gold in Fm-3m, No. 225, V_Au at the (111) CTB (coherent twin boundary), relative to the bulk site; PBEsol on rescaled r²SCAN geometries (VASP) (remark: not checked against measurements); site energy (0.0 Å from the fault's middle, in hexagonal stacking): 0.047 eV; site energy (2.4 Å from the fault's middle, in cubic stacking): 0.026 eV